Calculated properties

Calculations on CNH$_{2}$ adsorbed on the Ir(111) surface with RPBE//rev-vdW-DF2 (remark: the same calculation in rev-vdW-DF2 missed its lab check) yield a ΔE$_{f}$ (vs. CH$_{4}$(g), NH$_{3}$(g), H$_{2}$(g)) of 1.20 eV.
Calculations on a free pair of neutral copper and niobium atoms (minimum-energy electronic state among those found) with scalar-relativistic r2SCAN yield a highest occupied orbital eigenvalue ε$_{H}$ at 1.3 Å of -4.11 eV, a highest occupied orbital eigenvalue ε$_{H}$ at 1.4 Å of -4.02 eV, a highest occupied orbital eigenvalue ε$_{H}$ at 1.5 Å of -3.85 eV, a highest occupied orbital eigenvalue ε$_{H}$ at 1.6 Å of -3.67 eV, a highest occupied orbital eigenvalue ε$_{H}$ at 1.8 Å of -3.94 eV and a highest occupied orbital eigenvalue ε$_{H}$ at 2 Å of -3.99 eV.
With DD-PBE0, we obtain for an O vacancy in amorphous InGaZnO4 of low density (5.53 g/cm³) (168-atom sample no. 2, Fermi level at the conduction band minimum, against ½O2) (remark: a learned potential made the glass; not checked against measurements) a defect formation energy at the lowest-energy site, q = +2 of 3.69 eV and a defect formation energy at the lowest-energy site, q = 0 of 2.92 eV.
With optB88-vdW//r2SCAN+rVV10, we obtain for the reaction Ru(C6H6)(chd) → C12H13Ru* + H* (by C-H scission; Ru(C6H6)(chd) = (benzene)(1,3-cyclohexadiene)ruthenium) at a full inhibitor layer of acetylacetone (enol) (bound by Hacac → C5H7O2* + ½ H2; 2.5 per nm²) on bare Ru(0001) (1.57 nm² cell) (remark: not checked against measurements; the inhibitors move aside, over an unknown barrier) an energy of the adsorbed products relative to the separated reactants of -0.05 eV.
Calculations on dissociative electron ionisation of an isolated MoH(CO)₃ molecule giving neutral Mo(CO)₃, H⁺ and 2 outgoing electrons with ωB97M-V//ωB97X-D3(BJ) (remark: not checked against measurements) yield a thermochemical threshold at 0 K of 15.31 eV.
Calculations on a nearest-neighbor O$_{\mathrm{i}}$–Si$_{\mathrm{Ga}}$ pair in beta-gallia (C2/m) (charge +1, on the Ga site with 4 O at 1.84 to 1.87 Å and the O site with 3 Ga at 1.84 to 1.94 Å, atom: O with 1 O at 1.44 Å and 1 Si at 1.65 Å, part of the defect) with HSE06 ΔSCF on r2SCAN geometries (remark: such values missed their lab check) yield a ΔE$_{B}$(O 1s) relative to the perfect-crystal O site average of 2.64 eV.
Calculations on an N atom (in a molecule with no bond to the surface; bonded to 2 C; accepting an H bond from O) of intact adsorbed pyridine on α-cristobalite SiO$_{2}$(101) surface with 2.4 OSi(CH3)3 and 2.4 OH groups per nm² (θ = 0.61 nm⁻²) with PBEsol ΔSCF on r2SCAN+rVV10 geometries (remark: not checked against measurements; one of several forms of this termination) yield a core-level N 1s binding-energy shift (relative to N bonded to 2 C in gaseous pyridine) of -0.13 eV.
Calculations on a substrate-free HfO$_{2}$ film 5 cation layers thick, cut parallel to the (111) plane of the non-polar Pbcn crystal (indexed with a = 4.9 Å, b = 5.7 Å, c = 5.2 Å, 2 × (O → 2 F) per 48 Å² surface cell on each side) with r2SCAN+rVV10 (remark: not checked against measurements; the k-mesh can miss a band edge) yield an IP (average of both sides) of 9.07 eV, an electron affinity averaged over both surfaces of 3.76 eV and a calculated bandgap energy (counting any surface states) of 5.31 eV.
Calculations on the gas-phase reaction Y(NEt2)3 → YH(NEt2)2 + EtN=CHMe with PBE0-D3(BJ) (remark: not checked against measurements; the saddle lies below the separated products) yield a H$_{TS}$ − H$_{reactants}$ at 298 K, single step of 98.1 kJ/mol and an entropy of activation at 298 K and 1 bar (one step) of 6 J/(mol K).
Calculations on Sr-doped polar orthorhombic HfO$_{2}$ (Pca2₁) with Sr on 3.12% of cation sites and charge-compensating vacancies on 1.56% of O sites ((111) layer biaxially strained by -3%, one Hf$_{31}$SrO$_{63}$ quasirandom cell, no configurational averaging) with r2SCAN+rVV10 yield a density ρ of 10.690 g/cm³ and an effective frequency of the polar phonons of 321 cm⁻¹.
Calculations on a substrate-free ZrO$_{2}$ film with a thickness of 8 cation layers, cut parallel to the (011) plane of the polar Pca21 crystal (polarization along c, 1 OH⁻ adsorbed on the positive surface and 1 H⁺ on the negative surface per 38 Å² cell) with r2SCAN+rVV10 (remark: not checked against measurements) yield a mean cation q$_{Bader}$ (cation layer 1 from the +P face) of 2.63 e, a mean cation q$_{Bader}$ (cation layer 2 from the +P face) of 2.66 e, a mean cation q$_{Bader}$ (cation layer 3 from the +P face) of 2.68 e, a mean cation q$_{Bader}$ (cation layer 4 from the +P face) of 2.67 e, a mean cation q$_{Bader}$ (cation layer 5 from the +P face) of 2.68 e and a mean cation q$_{Bader}$ (cation layer 6 from the +P face) of 2.68 e.
Calculations on the reaction Si3H8(g) → Si2H5* + SiH3* (dissociative adsorption) at the two atoms of one dimer (bare Si and bare Si) on hydrogen-passivated (2×1) reconstruction of the silicon (001) surface, outside the reaction site (slab model with a 2.36 nm² lateral cell) with transition-state theory on HSE06-D3(BJ)//r2SCAN+rVV10 with a CCSD(T) cluster correction (remark: r2SCAN+rVV10 missed its lab check on barriers; a lower path may exist) yield a log10 of the reaction rate per free site in s⁻¹ from the gas at 1 Torr and 400 °C of -0.8, a log10 of the reaction rate per free site in s⁻¹ from the gas at 1 Torr and 600 °C of -0.4, a log10 of the reaction rate per free site in s⁻¹ from the gas at 1 Torr and 800 °C of -0.1, a log10 of the reaction rate per free site in s⁻¹ from the gas at 1 Torr and 1000 °C of 0.1, a base-10 logarithm of the rate constant (s⁻¹) at 400 °C, with the adsorbed state as the initial state of 7.4 and a base-10 logarithm of the rate constant (s⁻¹) at 600 °C, with the adsorbed state as the initial state of 8.7.
With LAK on r2SCAN geometries, we obtain for an O atom (bonded to 3 Ga at 1.85 to 1.94 Å) in a-In–Ga–Zn–O with cation ratio In:Ga:Zn = 1:4:1 (non-defective cell, melt-quench realization 2) (remark: such values missed their lab check; a learned potential made the glass) a ¹⁷O quadrupolar coupling constant C_Q of 5.14 MHz.
With DD-r2SCAN, we obtain for Pt on Ga's site in wurtzite GaN (P63mc) (net spin 3 μB at charge 0 and 2 μB at charge -1) (remark: the carrier changes its orbital on the way; from an extrapolated curve; such barriers missed their lab check, and real ones can be far lower) an E$_{b}$,n (classical, CC diagram, q = 0 before capture) of 0.07 eV.
Calculations on F⁻-induced Si–O bond scission in the SiO$_{2}$ model cluster Si(OH)$_{3}$-OSi(OH)$_{3}$ in water (3 additional explicit water molecules, 1 M etchant, associative mechanism) with ωB97M-V/SMD//B3LYP-D4 (remark: this method missed its lab check) yield a G(reactant complex) − G(separated reactants) at 25 °C of -4.4 kJ/mol, an activation free energy from the separated reactants to the first transition state (Si–F bond formation) at 25 °C of 22.0 kJ/mol, a Gibbs free energy change for forming the intermediate adduct from the separated reactants at 25 °C of 8.9 kJ/mol, a G(TS2) − G(separated reactants) for the Si–O bond-breaking step at 25 °C of 49.9 kJ/mol and a relative free energy of the product complex (PC) at 25 °C, with the sum of the isolated reactants set to zero of 23.1 kJ/mol.
With r2SCAN+rVV10, we obtain for a free-standing (210) film of 3 cation layers cut from antipolar orthorhombic (Pbca) Hf0.5Zr0.5O2 (indexed on a 10.0 × 5.2 × 5.1 Å cell, Hf and Zr in alternate planes, bare) (remark: not checked against measurements; it may have no barrier to the lower form; only metastable) a layer-resolved ECoN averaged over both slab faces, cation layer 1 from the surface of 4.9 and a layer-resolved ECoN averaged over both slab faces, cation layer 2 from the surface of 6.6.